Calculated properties

* amorphous HfO₂ surface with an OH density of 6.7 nm⁻², H2 adsorbed on a full inhibitor layer of trimethoxy(propyl)silane (bound by Si(nPr)(OMe)3 + H* → SiC5H13O2* + CH4O; 2.5 per nm²), slab cell with a surface area of 1.19 nm²: r2SCAN+rVV10 (remark: one patch of a glass that a learned potential made; the reference surface relaxed to a lower form) shortest distance from the molecule's H to the surface's H 2.67 Å, net Bader charge of the adsorbed molecule 0.00 e
* O-MoO₂Cl*-bearing amorphous Ta₂O₅ surface with 4.7 OH per nm², made by O-H* + MoO₂Cl₂ → O-MoO₂Cl* + HCl, H2 adsorbed, slab cell with a surface area of 1.27 nm²: r2SCAN+rVV10 (remark: one patch of a glass that a learned potential made; the precursor's own reaction is doubtful; the reference surface relaxed to a lower form; the slab has a lower form) shortest distance from the molecule's H to the surface's H 2.09 Å, net Bader charge of the adsorbed molecule 0.01 e